Ir solute in Ti₂N (P4₂/mnm, No. 136) (element-rich limits at μ_i = μ_i(pure element) or where a vacancy formation energy reaches zero, other compounds neglected) was studied in PBEsol on r²SCAN geometries (remark: not checked against measurements; a lower, disordered structure isn't counted; this route is in doubt), where its equilibrium activation energy for diffusion by the interstitial mechanism, relative to its most stable site (Ti-rich limit) equals 2.26 eV and its equilibrium activation energy for diffusion by the interstitial mechanism, relative to its most stable site (N-rich limit) equals 4.47 eV.
H at an interstitial site in amorphous In-Zn oxide (In:Zn = 5:1 at. ratio) (site-averaged) was studied in HSE06 + transition-state theory with r²SCAN prefactors (remark: a learned potential made the glass; not checked against measurements; in r2SCAN it would probably ionise first at most sites; a larger cell would probably lower r2SCAN's barrier at some sites), where its log10 of the hop rate (s⁻¹) for the lowest-barrier H jump between metal atoms, charge state -1, 100 °C equals 1.5.
Al- and P-codoped o-Hf₀.₅Zr₀.₅O₂ (Pca2₁), Al at 6.25% and P at 6.25% of the cation sublattice (zero external stress, random alloy modelled by one Hf₁₄Zr₁₄Al₂P₂O₆₄ SQS) was studied in DFT-PBEsol (remark: not checked against measurements), where its tr(ε_∞)/3 equals 5.06.
Bi replacing Nb (Bi_Nb) in B-Nb₂O₅ was studied in DD-RSH-CAM (remark: spin-orbit coupling matters here, and is left out), where its (1+/0) donor level above the valence band equals 1.53 eV, its (1+/0) donor level below the conduction band equals 3.29 eV, its (0/2-) transition level above the valence band equals 2.79 eV and its (0/2-) transition level below the conduction band equals 2.03 eV.
Within DFT (r2SCAN), an O atom (bonded to 2 In and 2 Ga; 2.71 Å from the defect) at interstitial H (charge +1; as a hydroxyl; nearest metals In at 2.4 Å, In at 2.6 Å, Ga at 3.0 Å, In at 3.1 Å and In at 3.3 Å) in amorphous In-Ga-Zn oxide (In:Ga:Zn = 3:2:1) (remark: not checked against measurements; a learned potential made the glass; without the cell's charged background, about 0.2 eV higher per unit of positive charge; with the core hole its sign may differ) is found to have an O 1s XPS binding energy shift (initial-state approximation) referenced to the mean of all O sites in the defect-free film of 0.37 eV and an O 1s BE shift (initial state only, same atom, defective minus pristine) of -0.16 eV.
Within optB86b-vdW, a bilayer of GaSe-type Ga2SSe (S-Ga-Ga-Se from the bottom) on H-MoTe2 in AbA BaaB stacking (stacking listed bottom to top, anions in uppercase, layers strained to a common in-plane lattice constant) (remark: not checked against measurements) is found to have a potential step ΔV (upper minus lower vacuum) of 251.7 mV, an interlayer shear mode of rigid layers of 14.5 cm-1 and a LB mode frequency (rigid-layer approximation) of 26.5 cm-1.
An F atom (bonded to 2 Hf of the surface) of reacted F2 (split into F (on N) and F (on Hf)) on aminated monoclinic HfO2(001), with 3.8 bridging NH2 and 3.8 bridging OH per nm² (coverage 0.95 per nm²) was studied in PBEsol ΔSCF on r²SCAN+rVV10 geometries (remark: not checked against measurements; the surface is metastable, as it has a lower form; other products may be lower), where its F 1s binding energy shift relative to F bonded to F in gas-phase F₂ equals -7.51 eV.
Within PBEsol on HSE06 geometries, the complex formed by B replacing Si and S replacing O (B_Si–S_O) in alpha-quartz SiO₂ (P3₂21, No. 154) (charge +2, spin 1/2, about C1 symmetry, nucleus: S with 1 O at 1.58 Å and 1 Si at 2.36 Å, part of the defect and with the most spin) is found to have a Voronoi spin population of the atom of 0.666 electrons.
Within optB86b-vdW on r²SCAN geometries, Re at an interstitial site (Reᵢ) in WN (Pm-3m, No. 221) (remark: not checked against measurements; it pushes an atom of W off its site) is found to have a heat of solution of Re from bulk rhenium of 1.31 eV.
Zr at the coincidence interface of Mo(110) with Ti-terminated TiN(111) (one solute atom per 0.98 nm², matched at 14:13 surface cells, rotated by 0.8°, TiN strained by 0.2% and -2.7%) was studied in DFT-PBEsol (remark: the same calculation in r2SCAN missed its lab check; an idealized interface, with no sites tried inside the TiN), where its solute-induced change in the work of separation per solute atom in the Rice-Wang model, solute on the Mo side after fracture (negative = embrittling) equals -1.13 eV.
Within PBEsol on HSE06 geometries, Sb replacing N (Sb_N) in AlN (charge +1, spin 1/2, about C3v symmetry, nucleus: Al with 4 N at 1.88 to 1.90 Å, 3.56 Å from the atom with the most spin, mean of 6 alike) is found to have an e²qQ/h of ²⁷Al of 2.10 MHz and a Voronoi spin population of the atom of 0.000 electrons.
an O vacancy with added NH near the interface of amorphous HfO2 on amorphous In2O3 (0.6 Å into the amorphous In2O3 from interface 1) was studied in DFT (r2SCAN) (remark: one site in one model; a lower state of another sort isn't counted; a lower structure may be missing; the passivant doesn't stay bonded at the defect; includes a wider rearrangement of the stack; not checked against measurements), where its energy released on binding a free NH radical with the Fermi level at the top of the amorphous In₂O₃ valence band equals 5.07 eV.
Within B3LYP-D4/C-PCM with no outer waters, [Cr(C₂HO₄)(H₂O)₄]²⁺ in aqueous solution (octahedral, quartet, ligand bound by 2 carboxyl O, protonated at carboxyl O; ligand, in any protonation state: oxalate) is found to have a shortest Cr–O bond distance to the ligand's carboxyl O of 1.948 angstrom, a maximum Cr–O(carboxyl) bond distance of 2.013 angstrom, a shortest bond distance between chromium and an aqua ligand of 1.996 angstrom and a greatest chromium–oxygen bond length to an aqua ligand of 2.008 angstrom.
A Zn atom (bonded to 4 O; to 5 O without the defect; 2.18 Å from the defect) at an O vacancy (charge 0; the missing O was bonded to 2 In and 2 Zn; nearest metals In at 1.5 Å, Zn at 1.8 Å, Zn at 2.2 Å, Ga at 3.0 Å and In at 3.1 Å) in amorphous indium gallium zinc oxide with an atomic ratio of In:Ga:Zn = 1:1:4 was studied in LAK on r²SCAN geometries (remark: such values missed their lab check; a learned potential made the glass), where its electric quadrupole interaction constant C_Q(⁶⁷Zn) equals -7.2 MHz.
Within rev-vdW-DF2, SiH₃SiH₂ on acac-precovered Mo(110) (2.3 acac/nm²) (1.75 nm² cell, acac: acetylacetonate) (remark: an adsorbed state may be short-lived; the layer has a lower arrangement that the search missed) is found to have a net QTAIM charge on the adsorbate of -0.60 e, a change in work function due to adsorption of 0.04 eV and a highest harmonic wavenumber of the adsorbate of 2144 cm-1.
the aqueous cleavage of the Zr-O bond of ZrF3-OSi(OH)3 (a cluster model of a silicate of Zr) by HF (3 further explicit waters, etchant at 1 mol/L, a path on which the metal first binds the new group) was studied in ωB97M-V/SMD//B3LYP-D4 (remark: this method missed its lab check; includes the metal's uptake of water; the metal may hold too few waters; forms with a further bridge, which can be much lower, were left out), where its G(product complex) − G(separated reactants) at 25 °C equals -89.9 kJ/mol.